First-principles data

r2SCAN ΔSCF on r2SCAN+rVV10 geometries gives a C atom (in C2H5; bonded to 2 H and C, and to Ga of the surface) of reacted GaEt3 (split into C4H10Ga (on O) and C2H5 (on Ga)) on β-Ga2O3 (010) surface without adsorbates (adsorption density 0.73 nm⁻²) (remark: not checked against measurements; the surface is metastable, as it has a lower form; other products may be lower) a C 1s XPS binding-energy shift relative to C bonded to 2 H, C and Ga in gas-phase TEG of -0.10 eV, an initial-state C 1s shift relative to C bonded to 2 H, C and Ga in triethylgallium vapour of 1.03 eV and a final-state (screening) part of the C 1s shift (relative to C bonded to 2 H, C and Ga in gaseous GaEt3) of -1.13 eV.
r2SCAN ΔSCF on r2SCAN+rVV10 geometries gives a C atom (in C5H2F6O2; bonded to O and 2 C) of reacted hexafluoroacetylacetone (enol) (inserted into a surface Si-Si bond) on F-terminated Si(100)-(2×1) (one F per dimer atom) (adsorption density 0.85 nm⁻²) (remark: not checked against measurements; other products may be lower) a C 1s binding energy shift relative to C bonded to O and 2 C in gas-phase Hhfac (heavy-atom neighbors at 1.23, 1.43 and 1.54 Å) of -1.95 eV, an initial-state part of the C 1s shift (relative to C bonded to O and 2 C in gaseous Hhfac, 1.23, 1.43 and 1.54 Å from its heavy neighbours) of -0.30 eV and a final-state (screening) part of the C 1s shift (relative to C bonded to O and 2 C in gaseous Hhfac, 1.23, 1.43 and 1.54 Å from its heavy neighbours) of -1.65 eV.
all-electron r2SCAN ΔSCF on r2SCAN+rVV10 geometries gives a C atom (bonded to 3 H and In; one of 3 alike) of gaseous trimethylindium (InMe3) (one molecule in free space) (remark: its lab check passed, but lacked some of these elements) a C 1s core-level shift with respect to C bound to 4 H atoms in gaseous CH4 of -1.50 eV.
RPBE ΔSCF on r2SCAN+rVV10 geometries gives a C atom (bonded to H, 2 C and Zr, and to Ru of the surface) of intact adsorbed ZrCp(NMe2)3 on bare Ru(0001) (coverage 0.99 per nm²) (remark: not checked against measurements; partly dissociated, with a bond stretched by over 18%) a core-level C 1s binding-energy shift (relative to C bonded to H, 2 C and Zr in gaseous ZrCp(NMe2)3, after adding the adsorbate-free surface's work function) of -0.35 eV.
r2SCAN ΔSCF on r2SCAN+rVV10 geometries predicts that a C atom (in C5H7O2; bonded to 3 H and C; one of 2 alike) of reacted acetylacetone (enol) (split into C5H7O2 (on N and Si) and H (on N)) on β-Si3N4 (0001) surface without adsorbates (adsorption density 0.67 nm⁻²) (remark: not checked against measurements; the surface is metastable, as it has a lower form; other products may be lower) has a core-level C 1s binding-energy shift relative to C bonded to 3 H and C in gaseous Hacac, a mean over 2 such atoms of -0.96 eV, an initial-state part of the C 1s shift (relative to C bonded to 3 H and C in gaseous Hacac, a mean over 2 such atoms) of 0.23 eV and a final-state (screening) part of the C 1s shift (relative to C bonded to 3 H and C in gaseous Hacac, a mean over 2 such atoms) of -1.19 eV.
r2SCAN ΔSCF on r2SCAN+rVV10 geometries predicts that a C atom (bonded to 3 H and N; C-N 1.45 Å; one of 6 alike) of intact adsorbed Hf(NMe2)4 on hydroxyl-covered MgO(111) bearing 13.1 bridge-bonded OH per nm² (adsorption density 1.09 nm⁻²) (remark: not checked against measurements) has a core-level C 1s binding-energy shift relative to C bonded to 3 H and N in gaseous Hf(NMe2)4, a mean over 8 such atoms of -1.86 eV, a ΔBE_initial(C 1s) vs. C bonded to 3 H and N in gas-phase Hf(NMe2)4, 8-atom mean of -0.89 eV and a C 1s core-level shift, final-state (screening) term, referenced to the average over 8 C bound to 3 H and N in gaseous TDMAH of -0.97 eV.
RPBE ΔSCF on r2SCAN+rVV10 geometries gives a C atom (bonded to 3 H and Si; one of 3 alike) of intact adsorbed SiMe3(OH) on bare Ir(111) (coverage 0.98 per nm²) (remark: not checked against measurements) a core-level C 1s binding-energy shift (relative to C bonded to 3 H and Si in gaseous SiMe3(OH), after adding the adsorbate-free surface's work function) of -0.64 eV.
r2SCAN ΔSCF on r2SCAN+rVV10 geometries predicts that a C atom (bonded to 2 H, C and Zn, and to Al of the surface; C-C 1.55 Å, C-Zn 1.98 Å, C-surface Al 2.27 Å) of intact adsorbed ZnEt2 on AlN(0001), with three F for every four top Al atoms (coverage 1.00 per nm²) (remark: not checked against measurements; the slab has an unscreened polarization field; at best metastable, as a reacted form is lower; a bond of the surface opens) has a C 1s core-level shift vs. C bonded to 2 H, C and Zn in gas-phase ZnEt2 of 1.52 eV, an initial-state contribution to ΔE_B(C 1s) relative to C bonded to 2 H, C and Zn in gas-phase Zn(C2H5)2 of 2.89 eV and a final-state (screening) part of the C 1s shift (relative to C bonded to 2 H, C and Zn in gaseous ZnEt2) of -1.37 eV.
CCSD(T) with a fixed core hole on r2SCAN+rVV10 geometries gives a C atom (bonded to 3 H and N; the lower in binding energy of 2 such) of gaseous N,N'-dimethylacetamidine (HMe-amd) (one molecule in free space) a C 1s core-level shift with respect to C bound to 4 H atoms in gaseous CH4 of 0.07 eV.
r2SCAN ΔSCF on r2SCAN+rVV10 geometries predicts that a C atom (bonded to 3 H and O) of intact adsorbed SiMe3(OMe) on bare TiO2 anatase (101) surface (adsorption density 0.86 nm⁻²) (remark: not checked against measurements) has a C 1s XPS binding-energy shift relative to C bonded to 3 H and O in gas-phase trimethylmethoxysilane of -0.15 eV, an initial-state part of the C 1s shift (relative to C bonded to 3 H and O in gaseous SiMe3(OMe)) of 1.18 eV and a final-state (screening) part of the C 1s shift (relative to C bonded to 3 H and O in gaseous SiMe3(OMe)) of -1.33 eV.
RPBE ΔSCF on r2SCAN+rVV10 geometries gives a C atom (in C2H6N; bonded to 3 H and N; one of 2 alike) of the adsorbed product of the step Hf(NMe2)4 → Hf(NMe2)3* + NMe2* on adsorbate-free Mo (110) facet (adsorption density 0.89 nm⁻²) (remark: not checked against measurements; the product may have lower forms) a core-level C 1s binding-energy shift (relative to C bonded to 3 H and N in gaseous Hf(NMe2)4, a mean over 8 such atoms, after adding the adsorbate-free surface's work function) of -1.00 eV.
r2SCAN ΔSCF on r2SCAN+rVV10 geometries gives a C atom (in C2H5; bonded to 2 H and C, and to Ge of the surface) of reacted ZnEt2 (split into C2H5ClZn (with Cl from the slab, on Cl) and C2H5 (on Ge)) on Si0.5Ge0.5(100)-(2×1):Cl with one Cl per dimer atom (adsorption density 0.82 nm⁻²) (remark: not checked against measurements; one random arrangement of the alloy; other products may be lower) a C 1s core-level shift vs. C bonded to 2 H, C and Zn in gas-phase ZnEt2 of 0.02 eV, an initial-state contribution to ΔE_B(C 1s) relative to C bonded to 2 H, C and Zn in gas-phase Zn(C2H5)2 of 2.03 eV and a final-state (screening) part of the C 1s shift (relative to C bonded to 2 H, C and Zn in gaseous ZnEt2) of -2.01 eV.
PBEsol ΔSCF on HSE06 geometries predicts that a C atom (bonded to 1 C at 1.64 Å and 3 Si at 1.90 to 1.94 Å; 1.7 Å from the defect's centre; 1.3 Å into the 4H-SiC from the interface at the Si face (0001) of 4H-SiC) at a regular C-C bond with added F (charge -1; 0.2 Å into the 4H-SiC from the interface at the Si face (0001) of 4H-SiC) in a stack of SiO2 on 4H-SiC(0001) and (000-1) (model 4) (remark: atoms' shifts narrowly missed their lab check; one small model of the interface; the passivant doesn't stay bonded at the defect) has a C 1s core-level shift relative to the same atom in the defect-free structure of -0.42 eV, an initial-state C 1s binding energy shift relative to the same atom in the defect-free structure of -0.44 eV and a screening part of the defect-induced C 1s core-level shift (same atom, with vs. without the defect) of 0.02 eV.
r2SCAN ΔSCF on r2SCAN+rVV10 geometries predicts that a C atom (in C4H10Ga; bonded to 2 H, C and Ga; one of 2 alike) of reacted GaEt3 (split into C4H10Ga (on O) and C2H5 (on Zn)) on hydroxyl-terminated wurtzite ZnO(0001) with bridging OH at a surface density of 5.6 nm⁻² (adsorption density 0.92 nm⁻²) (remark: not checked against measurements; the slab has an unscreened polarization field; other products may be lower) has a C 1s XPS binding-energy shift relative to C bonded to 2 H, C and Ga in gas-phase TEG of -2.68 eV, an initial-state C 1s shift relative to C bonded to 2 H, C and Ga in triethylgallium vapour of -1.69 eV and a final-state (screening) part of the C 1s shift (relative to C bonded to 2 H, C and Ga in gaseous GaEt3) of -0.99 eV.
HSE06 ΔSCF on r2SCAN+rVV10 geometries gives a C atom (bonded to 3 C; 3.8 Å above the adsorbate-free surface's top heavy atom) of intact adsorbed Mg(EtCp)2 on hydroxylated alpha-phase Al2O3 (0001) with 15.3 × 10¹⁴ bridging OH groups per cm² (adsorption density 0.73 nm⁻²) (remark: not checked against measurements; partly dissociated, with a bond stretched by over 18%) a core-level C 1s binding-energy shift (relative to C bonded to 3 C and Mg in gaseous Mg(EtCp)2) of -3.15 eV.
HSE06 ΔSCF on r2SCAN+rVV10 geometries predicts that a C atom (bonded to 3 H and C; 1.9 Å above the adsorbate-free surface's top heavy atom) of intact adsorbed ZnEt2 on fluorinated (-111) face of monoclinic-phase HfO2 carrying 18.3 fluorine atoms per square nanometer (adsorption density 0.76 nm⁻²) (remark: not checked against measurements; the surface is metastable, as it has a lower form; a bond of the surface opens) has a ΔE_B(C 1s) versus C bonded to 3 H and C in ZnEt2 vapour of -0.54 eV.
r2SCAN ΔSCF on r2SCAN+rVV10 geometries gives a C atom (in C4H10N; bonded to N and 3 C) of the adsorbed product of the step SiH2(NHtBu)2 → SiH2(NHtBu)* + NHtBu* on clean TiN(100) (adsorption density 0.86 nm⁻²) (remark: not checked against measurements; the program warned about the relaxation's electronic state; the product may have lower forms; the hole is probably overscreened in this small cell) a core-level C 1s binding-energy shift (relative to C bonded to N and 3 C in gaseous SiH2(NHtBu)2, after adding the adsorbate-free surface's work function) of -1.70 eV and a final-state (screening) part of the C 1s shift (relative to C bonded to N and 3 C in gaseous SiH2(NHtBu)2, after adding the adsorbate-free surface's work function) of -1.68 eV.
r2SCAN ΔSCF on r2SCAN+rVV10 geometries gives a C atom (in C6H18N3Ti; bonded to 3 H and N; one of 6 alike) of the adsorbed product of the step Ti(NMe2)4 → Ti(NMe2)3* + NMe2* on W(110)-(2×1) with 0.5 ML of O in threefold hollow sites (adsorption density 0.88 nm⁻²) (remark: not checked against measurements; the product may have lower forms) a core-level C 1s binding-energy shift (relative to C bonded to 3 H and N in gaseous Ti(NMe2)4, a mean over 8 such atoms, after adding the adsorbate-free surface's work function) of -0.60 eV, an initial-state part of the C 1s shift (relative to C bonded to 3 H and N in gaseous Ti(NMe2)4, a mean over 8 such atoms, after adding the adsorbate-free surface's work function) of 1.20 eV and a final-state (screening) part of the C 1s shift (relative to C bonded to 3 H and N in gaseous Ti(NMe2)4, a mean over 8 such atoms, after adding the adsorbate-free surface's work function) of -1.80 eV.
PBEsol ΔSCF on r2SCAN+rVV10 geometries gives a C atom (in C5H5Co; bonded to H, 2 C and Co; one of 5 alike) of the adsorbed product of the step Co(C5H5)(CO)* → Co(C5H5)* + CO* (earlier: CoCp(CO)2 dissociates at its bond to CO) on adsorbate-free Pt (111) facet (adsorption density 0.94 nm⁻²) (remark: not checked against measurements; the program warned about the relaxation's electronic state; the product may have lower forms) a core-level C 1s binding-energy shift (relative to C bonded to H, 2 C and Co in gaseous CoCp(CO)2, after adding the adsorbate-free surface's work function) of -1.19 eV.
HSE06 ΔSCF on r2SCAN+rVV10 geometries predicts that a C atom (in C12H31GaN3; bonded to 2 H, N and C; C-N 1.49 Å, C-C 1.51 Å; one of 2 alike) of reacted Ga(NEt2)3 (turned into C12H31GaN3 (with H from the slab, on O)) on α-cristobalite SiO2(101) with 4.9 single silanols per nm² (coverage 0.61 per nm²) (remark: not checked against measurements; other products may be lower) has a core-level C 1s binding-energy shift (relative to C bonded to 2 H, N and C in gaseous Ga(NEt2)3) of 0.91 eV.
RPBE ΔSCF on r2SCAN+rVV10 geometries predicts that a C atom (bonded to 3 H and C) of intact adsorbed RuCpEt(CO)2 on adsorbate-free Cu (111) facet (adsorption density 1.14 nm⁻²) (remark: not checked against measurements) has a core-level C 1s binding-energy shift (relative to C bonded to 3 H and C in gaseous RuCpEt(CO)2, after adding the adsorbate-free surface's work function) of -1.10 eV.
r2SCAN ΔSCF on r2SCAN+rVV10 geometries predicts that a C atom (bonded to H and 2 O) of intact adsorbed HCOOH on bare In0.5Ga0.5As(110) (coverage 0.69 per nm²) (remark: not checked against measurements; the alloy is an ordered stand-in; less sure, as electrons probably drifted into a level that the hole pulls down) has a ΔE_b(C 1s) relative to the C site with bonds to H and 2 O in an isolated HCOOH molecule of -2.43 eV and a final-state part of the C 1s XPS binding-energy shift relative to C bonded to H and 2 O in isolated HCOOH of -3.90 eV.
HSE06 ΔSCF on r2SCAN+rVV10 geometries gives a C atom (in C6H16NSi; bonded to 3 H and C; C-C 1.53 Å) of reacted SiH3(NiPr2) (split into C6H16NSi (on Ga and N) and H (on Ga)) on clean GaN(10-10) (adsorption density 1.01 nm⁻²) (remark: not checked against measurements; other products may be lower) a C 1s BE shift (reference: C attached to C and 3 H in SiH3(NiPr2) vapor) of -0.57 eV.
r2SCAN ΔSCF predicts that a complex of Ti substituting for Si and Al substituting for Si in 4H-SiC (4H polytype, charge -1, on the Si site with 4 C at 1.89 to 1.90 Å and the Si site with 4 C at 1.88 to 1.89 Å, atom: C with 2 Si at 1.84 Å, 1 Ti at 1.97 Å and 1 Al at 1.98 Å, 2.0 Å from the defect) (remark: such values missed their lab check) has a C 1s BE shift referenced to the same crystallographic site in the pristine host of -1.38 eV, a ΔE_B(C 1s) relative to the perfect-crystal C site average of -1.35 eV, an initial-state component of the carbon 1s XPS chemical shift, referenced to the same crystallographic site in the defect-free host of -1.20 eV and a final-state contribution to the C 1s core-level shift relative to the same site in the perfect crystal of -0.18 eV.
r2SCAN ΔSCF on r2SCAN+rVV10 geometries gives a C atom (bonded to 3 H and N; one of 6 alike) of intact adsorbed HfCp(NMe2)3 on adsorbate-free Ta (110) facet (adsorption density 0.81 nm⁻²) (remark: not checked against measurements; partly dissociated, with a bond stretched by over 18%) a work-function-corrected C 1s BE shift (adsorbate-free surface Φ added) relative to C coordinated to 3 H and one N in tris(dimethylamino)cyclopentadienylhafnium vapor of -0.13 eV, an initial-state part of the C 1s shift (relative to C bonded to 3 H and N in gaseous HfCp(NMe2)3, after adding the adsorbate-free surface's work function) of 2.01 eV and a final-state (screening) part of the C 1s shift (relative to C bonded to 3 H and N in gaseous HfCp(NMe2)3, after adding the adsorbate-free surface's work function) of -2.14 eV.
PBEsol ΔSCF on r2SCAN+rVV10 geometries predicts that a C atom (in C3H7Cl2Si; bonded to 3 H and C) of reacted Si(nPr)Cl3 (split into C3H7Cl2Si (on Cu and O) and Cl (on Cu)) on clean Cu2O(111) (adsorption density 0.81 nm⁻²) (remark: not checked against measurements; another termination may be more stable; the surface is metastable, as it has a lower form; includes a rearrangement of the slab; other products may be lower) has a core-level C 1s binding-energy shift (relative to C bonded to 3 H and C in gaseous Si(nPr)Cl3) of -1.18 eV.
r2SCAN ΔSCF on r2SCAN+rVV10 geometries predicts that a C atom (in C3H8AlO2; bonded to H, O and 2 C) of the adsorbed product of the step O-AlMe(OiPr)* + H2O → O-Al(OH)(OiPr)* + CH4 (earlier: AlMe2(OiPr) monomer binds at O-H and loses Me as CH4) on amorphous Ta2O5 with 4.7 OH per nm² (coverage 0.79 per nm²) (remark: not checked against measurements; one small patch, and a learned potential made the glass; the surface is metastable, as it has a lower form; the product may have lower forms) has a C 1s core-level shift (CLS) referenced to the C atom with H, O and 2 C neighbors in gas-phase Al(CH3)2(OiPr) of -1.13 eV, an initial-state part of the C 1s shift (relative to C bonded to H, O and 2 C in gaseous AlMe2(OiPr)) of -0.32 eV and a final-state shift ΔE_f of the C 1s level relative to C bonded to H, O and 2 C in gaseous Me2Al(O-i-Pr) of -0.81 eV.
r2SCAN ΔSCF on r2SCAN+rVV10 geometries gives a C atom (in C5HF4O2; bonded to 2 C and O, and to Ti of the surface) of reacted hexafluoroacetylacetone (enol) (split into C5HF4O2 (on Ti), 2 × F (on Ti) and H (on Ti)) on adsorbate-free Ti (0001) facet (adsorption density 0.84 nm⁻²) (remark: not checked against measurements; other products may be lower) a core-level C 1s binding-energy shift (relative to C bonded to O and 2 C in gaseous Hhfac, 1.23, 1.43 and 1.54 Å from its heavy neighbours, after adding the adsorbate-free surface's work function) of -3.43 eV, an initial-state part of the C 1s shift (relative to C bonded to O and 2 C in gaseous Hhfac, 1.23, 1.43 and 1.54 Å from its heavy neighbours, after adding the adsorbate-free surface's work function) of -0.73 eV and a final-state (screening) part of the C 1s shift (relative to C bonded to O and 2 C in gaseous Hhfac, 1.23, 1.43 and 1.54 Å from its heavy neighbours, after adding the adsorbate-free surface's work function) of -2.70 eV.
HSE06 ΔSCF on r2SCAN+rVV10 geometries predicts that a C atom (bonded to 2 H, C and Al; C-C 1.53 Å, C-Al 2.01 Å) of intact adsorbed AlEt3 on hydroxylated (-111) face of monoclinic-phase ZrO2 bearing 4.5 bridging OH groups per square nanometer (adsorption density 0.75 nm⁻²) (remark: not checked against measurements; a bond of the surface opens) has a ΔBE(C 1s) vs. C bonded to 2 H, C and Al in AlEt3(g) of -1.63 eV.
r2SCAN ΔSCF on r2SCAN+rVV10 geometries predicts that a C atom (in C8H20N2OTa; bonded to N and 3 C) of the adsorbed product of the step O-Ta(NtBu)(NEt2)2* + H2O → O-Ta(NtBu)(NEt2)(OH)* + HNEt2 (earlier: Ta(NtBu)(NEt2)3 binds at O-H and loses NEt2 as HNEt2) on amorphous InGaZnO4 with a surface OH density of 6.9 nm⁻² (adsorption density 0.86 nm⁻²) (remark: not checked against measurements; one small patch, and a learned potential made the glass; the surface is metastable, as it has a lower form; the product may have lower forms) has a core-level C 1s binding-energy shift (relative to C bonded to N and 3 C in gaseous Ta(NtBu)(NEt2)3) of -0.78 eV, an initial-state part of the C 1s shift (relative to C bonded to N and 3 C in gaseous Ta(NtBu)(NEt2)3) of -0.02 eV and a final-state (screening) part of the C 1s shift (relative to C bonded to N and 3 C in gaseous Ta(NtBu)(NEt2)3) of -0.76 eV.
HSE06 ΔSCF on r2SCAN+rVV10 geometries gives a C atom (in C2H5S; bonded to 2 H, C and S) of reacted EtSH (split into C2H5S (on Y) and H (on O)) on bixbyite Y2O3 exposing an adsorbate-free (111) plane (adsorption density 0.52 nm⁻²) (remark: not checked against measurements; other products may be lower) a C 1s core-level shift vs. C bonded to 2 H, C and S in gas-phase EtSH of -1.33 eV.
r2SCAN ΔSCF on r2SCAN+rVV10 geometries predicts that a C atom (in C2H5; bonded to 3 H and C; one of 2 alike) of reacted AlEt3 (split into C2H5Al (on Pd) and 2 × C2H5 (on Pd)) on adsorbate-free Pd (111) facet (adsorption density 0.95 nm⁻²) (remark: not checked against measurements; other products may be lower) has a core-level C 1s binding-energy shift (relative to C bonded to 3 H and C in gaseous AlEt3, after adding the adsorbate-free surface's work function) of -1.12 eV, an initial-state part of the C 1s shift (relative to C bonded to 3 H and C in gaseous AlEt3, after adding the adsorbate-free surface's work function) of 1.30 eV and a final-state (screening) part of the C 1s shift (relative to C bonded to 3 H and C in gaseous AlEt3, after adding the adsorbate-free surface's work function) of -2.42 eV.